Calculated properties

low-density a-InGaZnO4 (ρ = 5.24 g/cm³), In atom (bonded to 5 O; to 6 O without the defect; 2.87 Å from the defect) at an O vacancy holding one H (charge -1; as H on metal; the missing O was bonded to 2 In and 1 Ga; nearest metals In at 1.6 Å, In at 2.0 Å, In at 2.9 Å, In at 3.5 Å and Ga at 3.5 Å) | r2SCAN (remark: not checked against measurements; a learned potential made the glass; metals trap two of the electrons, and in HSE06 such forms are almost never as stable as charge +1; without the cell's charged background, about 0.2 eV higher per unit of positive charge; with the core hole its sign may differ) | In 1s binding energy shift without final-state effects, relative to the In average in the defect-free film 0.56 eV | In 1s binding energy shift without final-state effects, relative to the same atom in the absence of the defect 0.55 eV
non-crystalline In–Ga–Zn oxide with [In]:[Ga]:[Zn] = 2:1:1, In atom (with a share of the trapped electrons; neighbours O at 2.07, 2.11 and 2.20 Å; nearest metal Zn at 2.63 Å; 4.41 Å from the defect) at interstitial H (charge -1; as a hydroxyl; nearest metals In at 2.5 Å, Zn at 2.6 Å, Ga at 2.6 Å, In at 2.6 Å and In at 3.0 Å) | r2SCAN (remark: not checked against measurements; a learned potential made the glass; it may ionize in a larger cell; metals trap two of the electrons, and in HSE06 such forms are almost never as stable as charge +1; includes a lasting rearrangement of the glass; without the cell's charged background, about 0.2 eV higher per unit of positive charge; with the core hole its sign may differ) | In 1s binding energy shift without final-state effects, relative to the In average in the defect-free film -0.29 eV | In 1s binding energy shift without final-state effects, relative to the same atom in the absence of the defect 0.07 eV
non-crystalline In–Ga–Zn oxide with [In]:[Ga]:[Zn] = 5:1:3, In atom (bonded to 6 O; 2.79 Å from the defect) at interstitial H (charge +1; as a hydroxyl; nearest metals Zn at 2.6 Å, In at 2.8 Å, Zn at 2.8 Å, In at 2.9 Å and Ga at 3.0 Å) | r2SCAN (remark: not checked against measurements; a learned potential made the glass; includes a lasting rearrangement of the glass; without the cell's charged background, about 0.2 eV higher per unit of positive charge; with the core hole its sign may differ) | In 1s binding energy shift without final-state effects, relative to the In average in the defect-free film -0.15 eV | In 1s binding energy shift without final-state effects, relative to the same atom in the absence of the defect 0.26 eV
non-crystalline In–Ga–Zn oxide with [In]:[Ga]:[Zn] = 4:1:1, In atom (bonded to 6 O; 3.63 Å from the defect) at an O vacancy holding two H (charge 0; as two H on metals; the missing O was bonded to 4 In; nearest metals In at 2.2 Å, In at 2.2 Å, In at 2.2 Å, In at 2.3 Å and In at 3.7 Å) | r2SCAN (remark: not checked against measurements; a learned potential made the glass; includes a lasting rearrangement of the glass; with the core hole its sign may differ) | In 1s binding energy shift without final-state effects, relative to the In average in the defect-free film -0.36 eV | In 1s binding energy shift without final-state effects, relative to the same atom in the absence of the defect 0.21 eV
non-crystalline In–Ga–Zn oxide with [In]:[Ga]:[Zn] = 2:1:2, In atom (bonded to 4 O; 3.65 Å from the defect) at an O vacancy (charge +2; the missing O was bonded to 1 Ga and 3 Zn; nearest metals Ga at 1.8 Å, Zn at 2.0 Å, Zn at 2.2 Å, Zn at 2.7 Å and In at 3.6 Å) | r2SCAN (remark: not checked against measurements; a learned potential made the glass; without the cell's charged background, about 0.2 eV higher per unit of positive charge; with the core hole its sign may differ) | In 1s binding energy shift without final-state effects, relative to the In average in the defect-free film 0.37 eV | In 1s binding energy shift without final-state effects, relative to the same atom in the absence of the defect 0.29 eV
non-crystalline In2O3, In atom (bonded to 5 O; 3.95 Å from the defect) at an O vacancy holding one H (charge +1; as H on metal; the missing O was bonded to 3 In; nearest metals In at 2.1 Å, In at 2.3 Å, In at 3.1 Å, In at 3.7 Å and In at 3.9 Å) | r2SCAN (remark: not checked against measurements; a learned potential made the glass; includes a lasting rearrangement of the glass; without the cell's charged background, about 0.2 eV higher per unit of positive charge; with the core hole its sign may differ) | In 1s binding energy shift without final-state effects, relative to the In average in the defect-free film 0.32 eV | In 1s binding energy shift without final-state effects, relative to the same atom in the absence of the defect 0.07 eV
non-crystalline In–Ga–Zn oxide with [In]:[Ga]:[Zn] = 3:2:1, In atom (bonded to 5 O and 1 H; to 5 O without the defect; 1.92 Å from the defect) at interstitial H (charge -1; as H on metal; nearest metals In at 1.9 Å, In at 1.9 Å, Zn at 2.7 Å, In at 3.2 Å and In at 3.3 Å) | r2SCAN (remark: not checked against measurements; a learned potential made the glass; usually not the lowest form at this charge; without the cell's charged background, about 0.2 eV higher per unit of positive charge; with the core hole its sign may differ) | In 1s binding energy shift without final-state effects, relative to the In average in the defect-free film 0.18 eV | In 1s binding energy shift without final-state effects, relative to the same atom in the absence of the defect -0.12 eV
a-In-Zn-O (cation ratio In:Zn = 1:3), In atom (bonded to 6 O; 3.45 Å from the defect) at an O vacancy holding two H (charge 0; as two H on metals; the missing O was bonded to 1 In and 3 Zn; nearest metals Zn at 2.1 Å, Zn at 2.1 Å, Zn at 2.3 Å, In at 2.3 Å and Zn at 3.2 Å) | r2SCAN (remark: not checked against measurements; a learned potential made the glass; with the core hole its sign may differ) | In 1s binding energy shift without final-state effects, relative to the In average in the defect-free film -0.15 eV | In 1s binding energy shift without final-state effects, relative to the same atom in the absence of the defect 0.03 eV